Relaxed structures from a DFT study of these cases:
- the reaction Al(SCH3)2* + F* + CH3SH(g) → Al(SCH3)3* + HF(g) at a top Al atom (originally bonded to 5 F) on α-AlF3(01-12) at its fivefold site
- the reaction Al(SCH3)3* → Al vacancy + Al(SCH3)3(g) at a top Al atom (originally bonded to 5 F) on α-AlF3(01-12) at its fivefold site
- the reaction Al* + 3 F* → Al vacancy + AlF3(g) at a top Al atom (originally bonded to 5 F) on α-AlF3(01-12) at its fivefold site
- the reaction Al* + 3 F* + 3 CH3SH(g) → Al vacancy + Al(SCH3)3(g) + 3 HF(g) at a top Al atom (originally bonded to 5 F) on α-AlF3(01-12) at its fivefold site
- the vacancy left by removing a top Al atom (originally bonded to 5 F) and 3 F on α-AlF3(01-12) at its fivefold site
- the etch reaction AlF3(s) + 3 CH3SH(g) → Al(SCH3)3(g) + 3 HF(g) of bulk AlF3 (R-3c)
- a top Al atom (originally bonded to 5 F) carrying 2 SCH3 (the surface has 2 F fewer) on α-AlF3(01-12) at its fivefold site
- a top Al atom (originally bonded to 5 F) carrying 3 SCH3 (the surface has 3 F fewer) on α-AlF3(01-12) at its fivefold site

They can include metastable forms and reference structures, such as a clean host or a free molecule. Learned potentials proposed many of the starting structures, and made any amorphous part.

A slab (Al48C3F141H9S3), relaxed in r2SCAN+rVV10 with the first 56 atoms held:
204
Lattice="13.872 0 0 0.5614 13.8607 0 0 0 30" pbc="T T F"
F 6.68 0.451 6
F 13.616 0.451 6.001
F 3.353 3.916 6
F 10.285 3.914 6.001
F 6.958 7.379 6.001
F 13.898 7.383 6
F 3.633 10.847 6
F 10.57 10.849 6
F 1.965 0.369 7.363
F 8.901 0.369 7.363
F 3.991 1.794 7.396
F 10.927 1.794 7.397
F 5.574 3.834 7.363
F 12.509 3.834 7.362
F 0.663 5.26 7.395
F 7.6 5.259 7.396
F 2.246 7.3 7.363
F 9.181 7.299 7.362
F 4.272 8.725 7.396
F 11.207 8.725 7.395
F 5.854 10.765 7.363
F 12.791 10.765 7.363
F 0.944 12.19 7.396
F 7.88 12.19 7.396
Al 0.153 0.141 7.579
Al 7.089 0.141 7.579
Al 3.762 3.606 7.579
Al 10.697 3.606 7.58
Al 0.434 7.072 7.579
Al 7.37 7.071 7.579
Al 4.042 10.536 7.579
Al 10.978 10.537 7.579
Al 3.605 0.18 7.966
Al 10.541 0.18 7.967
Al 0.277 3.646 7.966
Al 7.214 3.645 7.967
Al 3.886 7.111 7.966
Al 10.822 7.111 7.965
Al 0.559 10.576 7.966
Al 7.494 10.576 7.966
F 6.93 1.913 8.076
F 13.866 1.913 8.076
F 2.002 3.298 8.083
F 8.938 3.297 8.086
F 3.603 5.378 8.076
F 10.539 5.378 8.075
F 5.611 6.763 8.085
F 12.546 6.763 8.082
F 7.211 8.843 8.075
F 14.147 8.843 8.077
F 2.283 10.227 8.084
F 9.219 10.228 8.083
F 3.883 12.308 8.076
F 10.819 12.308 8.077
F 5.891 13.693 8.084
F 12.827 13.693 8.084
F 0.804 6.806 9.428
F 7.752 6.81 9.417
F 4.424 10.265 9.418
F 11.357 10.267 9.426
F 1.104 13.711 9.406
F 8.038 13.727 9.416
F 4.131 3.364 9.472
F 11.067 3.361 9.464
F 3.295 0.597 9.616
F 10.21 0.597 9.607
F 6.876 4.085 9.603
F 13.856 4.091 9.605
F 3.565 7.515 9.619
F 10.512 7.548 9.619
F 7.177 11.016 9.611
F 14.11 10.993 9.616
F 0.687 1.999 10.846
F 9.055 4.075 10.819
F 5.471 0.594 10.873
F 12.396 0.569 10.855
F 7.619 2.02 10.864
F 2.145 4.064 10.901
F 11.232 5.508 10.874
F 5.732 7.538 10.852
F 12.667 7.536 10.911
F 0.936 8.939 10.89
F 7.881 8.965 10.859
F 2.405 10.988 10.874
F 9.349 10.999 10.88
F 4.56 12.404 10.86
F 11.49 12.408 10.876
F 4.277 5.479 10.971
Al 0.282 0.268 11.103
Al 7.22 0.287 11.12
Al 0.545 7.195 11.142
Al 7.481 7.222 11.123
Al 4.162 10.673 11.128
Al 11.097 10.668 11.138
Al 3.89 3.735 11.249
Al 3.757 0.271 11.347
Al 10.677 0.287 11.32
Al 0.425 3.737 11.316
Al 7.378 3.767 11.311
Al 10.81 3.772 11.262
Al 0.694 10.665 11.345
Al 7.631 10.688 11.338
Al 4.022 7.213 11.354
Al 10.947 7.193 11.364
F 3.503 2.012 11.628
F 10.435 2.011 11.62
F 5.639 3.41 11.629
F 12.576 3.398 11.6
F 7.099 5.529 11.609
F 14.053 5.501 11.632
F 2.263 6.905 11.628
F 9.188 6.918 11.623
F 3.771 8.984 11.598
F 10.713 8.976 11.635
F 5.881 10.36 11.617
F 12.811 10.359 11.624
F 7.386 12.45 11.615
F 14.328 12.428 11.612
F 2.555 13.799 11.607
F 9.49 13.806 11.616
F 13.814 0.728 12.831
F 6.949 0.772 12.865
F 10.488 4.213 12.879
F 14.085 7.656 12.889
F 7.149 7.758 12.85
F 3.843 11.144 12.865
F 10.792 11.171 12.887
F 0.909 3.45 13.019
F 7.844 3.503 13.044
F 3.58 4.112 12.998
F 11.292 6.937 13.123
F 4.439 7.021 13.067
F 1.075 10.363 13.072
F 8.041 10.427 13.064
F 4.75 13.801 13.051
F 11.594 13.813 13.068
F 5.722 4.238 14.193
F 2.147 0.611 14.312
F 4.275 2.088 14.301
F 11.361 2.077 14.313
F 12.792 4.053 14.289
F 7.777 5.692 14.285
F 1.272 12.493 14.335
Al 0.436 0.351 14.43
F 2.363 7.652 14.36
F 4.571 9.112 14.428
F 11.475 9.095 14.402
F 6.022 11.084 14.389
F 12.947 11.055 14.424
F 8.189 12.595 14.354
Al 7.319 0.464 14.511
F 0.96 5.626 14.546
Al 0.642 7.372 14.527
Al 7.536 7.427 14.491
F 9.287 7.618 14.487
Al 4.273 10.837 14.508
Al 11.21 10.829 14.522
F 9.099 0.659 14.666
Al 7.342 3.977 14.71
Al 10.905 0.393 14.836
Al 0.631 3.839 14.768
Al 4.049 3.842 14.801
Al 3.91 0.43 14.872
Al 11.071 7.334 14.915
Al 4.123 7.352 14.891
Al 0.853 10.78 14.896
Al 7.775 10.854 14.875
F 0.258 1.99 15.042
F 7.222 2.155 15.01
F 3.756 5.62 15.021
F 12.685 0.007 15.065
F 5.727 0.138 15.146
F 12.882 7.01 15.105
F 5.946 7.084 15.143
F 7.439 9.068 15.132
F 2.645 10.489 15.096
F 9.582 10.546 15.105
F 4.159 12.469 15.125
F 2.294 3.522 15.163
F 0.49 9.003 15.171
F 11.112 12.497 15.209
Al 11.752 3.319 15.591
S 10.345 5.059 15.662
F 7.601 4.217 16.331
F 3.487 0.775 16.447
F 4.605 3.587 16.357
F 3.795 7.799 16.466
F 10.859 7.862 16.494
F 0.564 11.271 16.465
F 7.521 11.324 16.457
S 13.572 4.056 16.926
S 11.027 1.432 16.964
H 8.759 2.39 17.003
H 1.477 2.514 17.506
C 10.119 5.305 17.455
H 8.847 0.72 17.649
C 9.334 1.693 17.606
H 9.368 6.077 17.59
H 13.737 1.824 17.87
C 0.482 2.718 17.899
H 9.753 4.377 17.885
H 11.054 5.618 17.911
H 9.425 2.076 18.619
H 0.562 3.072 18.924

A slab (Al48C3F141H9S3), relaxed in r2SCAN+rVV10 with the first 56 atoms held:
204
Lattice="13.872 0 0 0.5614 13.8607 0 0 0 30" pbc="T T F"
F 6.68 0.451 6
F 13.616 0.451 6.001
F 3.353 3.916 6
F 10.285 3.914 6.001
F 6.958 7.379 6.001
F 13.898 7.383 6
F 3.633 10.847 6
F 10.57 10.849 6
F 1.965 0.369 7.363
F 8.901 0.369 7.363
F 3.991 1.794 7.396
F 10.927 1.794 7.397
F 5.574 3.834 7.363
F 12.509 3.834 7.362
F 0.663 5.26 7.395
F 7.6 5.259 7.396
F 2.246 7.3 7.363
F 9.181 7.299 7.362
F 4.272 8.725 7.396
F 11.207 8.725 7.395
F 5.854 10.765 7.363
F 12.791 10.765 7.363
F 0.944 12.19 7.396
F 7.88 12.19 7.396
Al 0.153 0.141 7.579
Al 7.089 0.141 7.579
Al 3.762 3.606 7.579
Al 10.697 3.606 7.58
Al 0.434 7.072 7.579
Al 7.37 7.071 7.579
Al 4.042 10.536 7.579
Al 10.978 10.537 7.579
Al 3.605 0.18 7.966
Al 10.541 0.18 7.967
Al 0.277 3.646 7.966
Al 7.214 3.645 7.967
Al 3.886 7.111 7.966
Al 10.822 7.111 7.965
Al 0.559 10.576 7.966
Al 7.494 10.576 7.966
F 6.93 1.913 8.076
F 13.866 1.913 8.076
F 2.002 3.298 8.083
F 8.938 3.297 8.086
F 3.603 5.378 8.076
F 10.539 5.378 8.075
F 5.611 6.763 8.085
F 12.546 6.763 8.082
F 7.211 8.843 8.075
F 14.147 8.843 8.077
F 2.283 10.227 8.084
F 9.219 10.228 8.083
F 3.883 12.308 8.076
F 10.819 12.308 8.077
F 5.891 13.693 8.084
F 12.827 13.693 8.084
F 11.071 3.355 9.443
F 0.819 6.807 9.419
F 4.42 10.264 9.416
F 11.363 10.289 9.432
F 1.086 13.734 9.422
F 8.04 13.708 9.407
F 4.096 3.369 9.497
F 7.733 6.819 9.458
F 3.287 0.596 9.616
F 10.214 0.584 9.611
F 6.844 4.085 9.591
F 13.883 4.093 9.61
F 3.598 7.505 9.626
F 10.511 7.58 9.601
F 7.181 10.988 9.615
F 14.108 11.004 9.615
F 7.608 1.993 10.807
F 9.049 4.075 10.761
F 11.257 5.513 10.816
F 5.459 0.582 10.856
F 12.385 0.589 10.901
F 0.678 2.019 10.893
F 5.752 7.516 10.948
F 12.689 7.566 10.86
F 7.884 8.938 10.924
F 0.95 8.955 10.887
F 2.402 11.001 10.866
F 9.353 10.995 10.88
F 4.553 12.398 10.865
F 2.127 4.053 11.047
F 4.271 5.461 10.993
F 11.489 12.428 10.958
Al 0.277 0.28 11.131
Al 7.206 0.268 11.107
Al 0.556 7.211 11.129
Al 4.157 10.665 11.13
Al 11.095 10.671 11.145
Al 10.789 3.794 11.23
Al 7.507 7.189 11.22
Al 3.75 0.261 11.349
Al 10.658 0.317 11.333
Al 3.899 3.723 11.286
Al 7.379 3.735 11.266
Al 0.385 3.755 11.335
Al 10.973 7.199 11.312
Al 0.697 10.681 11.344
Al 7.627 10.666 11.341
Al 4.029 7.205 11.367
F 3.503 2.002 11.647
F 10.4 2.036 11.597
F 5.649 3.382 11.633
F 12.542 3.398 11.57
F 7.122 5.471 11.633
F 14.023 5.52 11.619
F 2.261 6.895 11.608
F 9.244 6.874 11.604
F 3.759 8.978 11.591
F 10.727 8.976 11.632
F 5.872 10.354 11.613
F 12.813 10.364 11.623
F 7.381 12.436 11.593
F 14.317 12.442 11.621
F 2.549 13.801 11.608
F 9.482 13.81 11.626
F 6.912 0.742 12.845
F 10.498 4.218 12.849
F 13.831 0.747 12.868
F 14.127 7.664 12.88
F 3.822 11.125 12.865
F 10.791 11.128 12.914
F 7.897 3.358 12.951
F 11.426 6.959 13.032
F 7.284 7.604 12.97
F 8.045 10.435 13.045
F 11.007 0.13 13.139
F 0.637 3.496 13.12
F 3.66 4.078 13.059
F 4.377 7.002 13.077
F 1.074 10.404 13.073
F 4.732 13.8 13.054
F 2.133 0.624 14.319
F 5.87 4.198 14.304
F 7.955 5.559 14.312
F 8.173 12.542 14.329
F 4.294 2.072 14.364
F 9.421 7.662 14.381
F 12.922 11.049 14.399
F 5.991 11.096 14.366
F 1.225 12.528 14.421
Al 0.411 0.399 14.494
Al 7.266 0.396 14.491
F 1.019 5.606 14.478
Al 0.682 7.347 14.519
F 2.397 7.639 14.464
F 4.559 9.099 14.454
Al 4.254 10.818 14.509
Al 11.195 10.762 14.544
F 9.036 0.6 14.596
Al 7.545 3.841 14.608
F 11.539 9.047 14.578
Al 7.663 7.326 14.729
Al 11.144 7.275 14.784
Al 10.807 0.232 14.918
Al 3.884 0.398 14.888
Al 0.684 3.817 14.856
Al 4.141 3.821 14.86
Al 4.179 7.321 14.905
Al 0.833 10.781 14.903
Al 7.742 10.81 14.853
F 12.614 0.08 15.013
F 7.091 2.081 14.995
F 5.943 6.978 15.019
F 7.395 9.075 15.022
F 5.688 0.047 15.137
F 0.298 2.023 15.146
F 3.807 5.578 15.059
F 12.922 6.993 15.085
F 0.484 8.995 15.129
F 2.619 10.482 15.102
F 9.568 10.469 15.094
F 4.108 12.451 15.118
F 2.34 3.541 15.246
F 10.711 5.602 15.231
F 11.072 12.395 15.269
F 13.321 4.253 15.86
F 10.778 1.143 16.291
S 9.039 3.68 16.277
F 4.731 3.582 16.417
F 7.513 11.295 16.433
F 3.489 0.74 16.467
F 10.84 7.492 16.526
F 3.945 7.729 16.513
F 0.491 11.213 16.477
Al 10.032 5.778 16.929
H 6.528 5.171 17.033
S 8.119 7.046 17.049
H 8.632 1.739 17.615
H 7.192 2.816 17.612
C 8.278 2.767 17.656
C 6.761 6.013 17.683
H 11.227 3.039 17.79
H 5.881 6.649 17.76
H 12.766 3.729 18.319
H 8.638 3.238 18.57
C 11.718 3.607 18.577
H 7.049 5.651 18.667
S 10.966 5.26 18.829
H 11.629 3.07 19.519

A slab (Al48C3F141H9S3), relaxed in r2SCAN+rVV10 with the first 56 atoms held:
204
Lattice="13.872 0 0 0.5614 13.8607 0 0 0 30" pbc="T T F"
F 6.68 0.451 6
F 13.616 0.451 6.001
F 3.353 3.916 6
F 10.285 3.914 6.001
F 6.958 7.379 6.001
F 13.898 7.383 6
F 3.633 10.847 6
F 10.57 10.849 6
F 1.965 0.369 7.363
F 8.901 0.369 7.363
F 3.991 1.794 7.396
F 10.927 1.794 7.397
F 5.574 3.834 7.363
F 12.509 3.834 7.362
F 0.663 5.26 7.395
F 7.6 5.259 7.396
F 2.246 7.3 7.363
F 9.181 7.299 7.362
F 4.272 8.725 7.396
F 11.207 8.725 7.395
F 5.854 10.765 7.363
F 12.791 10.765 7.363
F 0.944 12.19 7.396
F 7.88 12.19 7.396
Al 0.153 0.141 7.579
Al 7.089 0.141 7.579
Al 3.762 3.606 7.579
Al 10.697 3.606 7.58
Al 0.434 7.072 7.579
Al 7.37 7.071 7.579
Al 4.042 10.536 7.579
Al 10.978 10.537 7.579
Al 3.605 0.18 7.966
Al 10.541 0.18 7.967
Al 0.277 3.646 7.966
Al 7.214 3.645 7.967
Al 3.886 7.111 7.966
Al 10.822 7.111 7.965
Al 0.559 10.576 7.966
Al 7.494 10.576 7.966
F 6.93 1.913 8.076
F 13.866 1.913 8.076
F 2.002 3.298 8.083
F 8.938 3.297 8.086
F 3.603 5.378 8.076
F 10.539 5.378 8.075
F 5.611 6.763 8.085
F 12.546 6.763 8.082
F 7.211 8.843 8.075
F 14.147 8.843 8.077
F 2.283 10.227 8.084
F 9.219 10.228 8.083
F 3.883 12.308 8.076
F 10.819 12.308 8.077
F 5.891 13.693 8.084
F 12.827 13.693 8.084
F 4.125 3.357 9.422
F 0.809 6.808 9.429
F 7.745 6.819 9.421
F 4.42 10.273 9.424
F 11.357 10.254 9.425
F 1.12 13.711 9.399
F 11.062 3.363 9.474
F 8.011 13.752 9.476
F 3.323 0.614 9.614
F 10.218 0.598 9.606
F 6.871 4.074 9.591
F 13.819 4.093 9.6
F 3.571 7.531 9.619
F 10.511 7.537 9.621
F 7.187 10.983 9.626
F 14.114 10.993 9.618
F 12.416 0.576 10.817
F 0.691 2.012 10.837
F 2.116 4.081 10.803
F 9.045 4.057 10.838
F 7.627 2.009 10.928
F 4.272 5.494 10.94
F 11.233 5.495 10.889
F 5.733 7.546 10.895
F 12.668 7.529 10.906
F 0.94 8.943 10.899
F 7.861 8.934 10.943
F 2.405 10.999 10.881
F 9.346 10.971 10.887
F 4.569 12.421 10.865
F 11.509 12.391 10.851
F 5.491 0.614 10.97
Al 0.288 0.275 11.093
Al 0.542 7.201 11.14
Al 7.483 7.193 11.138
Al 4.163 10.692 11.136
Al 11.098 10.662 11.137
Al 3.851 3.747 11.152
Al 3.764 0.292 11.34
Al 7.245 0.28 11.25
Al 10.703 0.273 11.314
Al 0.414 3.743 11.306
Al 7.354 3.743 11.284
Al 10.801 3.758 11.283
Al 0.694 10.674 11.349
Al 4.015 7.232 11.353
Al 10.95 7.182 11.364
Al 7.631 10.68 11.366
F 5.583 3.372 11.53
F 3.46 2.042 11.601
F 10.454 1.998 11.627
F 12.579 3.401 11.626
F 7.081 5.501 11.556
F 14.059 5.506 11.635
F 2.261 6.909 11.627
F 9.193 6.891 11.622
F 3.761 9 11.606
F 10.72 8.962 11.636
F 5.871 10.363 11.628
F 12.816 10.352 11.628
F 14.331 12.437 11.614
F 2.562 13.807 11.591
F 9.533 13.769 11.624
F 7.39 12.431 11.656
F 13.841 0.755 12.819
F 3.406 4.19 12.877
F 10.475 4.207 12.902
F 7.157 7.525 12.933
F 14.071 7.658 12.894
F 3.839 11.18 12.876
F 10.793 11.167 12.881
F 4.166 0 13.046
F 7.069 0.752 13.024
F 0.948 3.474 13.017
F 7.718 3.581 13.038
F 11.745 13.791 13.017
F 11.301 6.921 13.129
F 4.403 7.046 13.083
F 1.077 10.374 13.082
F 8.039 10.366 13.079
F 5.59 4.593 13.63
F 4.349 2.252 14.216
F 2.18 0.65 14.301
F 11.499 2.098 14.284
F 12.865 4.105 14.319
F 2.351 7.687 14.335
F 1.291 12.516 14.32
F 8.197 12.525 14.331
Al 0.462 0.376 14.415
F 9.242 0.765 14.356
F 11.434 9.087 14.38
F 12.943 11.034 14.442
F 6.019 11.086 14.374
Al 4.076 3.995 14.52
Al 0.63 7.396 14.532
F 9.252 7.402 14.475
F 4.543 9.16 14.456
Al 11.196 10.844 14.524
Al 4.281 10.909 14.523
Al 6.893 3.921 14.579
F 1.007 5.656 14.565
Al 7.51 7.344 14.6
Al 7.482 0.414 14.798
Al 10.926 0.425 14.768
Al 3.965 0.508 14.826
Al 0.711 3.858 14.776
F 7.625 5.504 14.901
Al 11.062 7.323 14.909
Al 4.082 7.435 14.888
Al 0.854 10.81 14.898
Al 7.784 10.857 14.888
F 0.342 2.026 15.033
F 12.728 0.038 15.069
F 5.706 0.263 15.054
F 7.381 2.358 15.112
F 3.769 5.651 15.059
F 12.881 7.024 15.128
F 7.491 9.005 15.121
F 2.654 10.549 15.114
F 9.594 10.543 15.144
F 2.437 3.589 15.177
F 5.875 7.124 15.186
F 0.502 9.021 15.19
F 4.182 12.548 15.151
F 11.125 12.529 15.158
Al 11.836 3.31 15.594
F 5.492 3.864 15.756
S 10.423 5.046 15.826
F 7.896 0.182 16.403
F 3.548 1.037 16.361
F 3.709 7.798 16.476
F 10.798 7.892 16.467
F 7.429 11.161 16.483
F 0.574 11.306 16.467
S 11.142 1.459 16.927
S 13.698 4.06 16.937
H 9.012 2.605 17.249
H 1.533 2.411 17.457
C 10.543 5.362 17.625
C 9.623 1.915 17.825
H 11.444 5.924 17.845
H 13.77 1.843 17.907
C 0.576 2.693 17.893
H 9.673 5.942 17.921
H 9.06 1.003 17.993
H 10.553 4.412 18.151
H 9.931 2.36 18.768
H 0.73 3.053 18.906
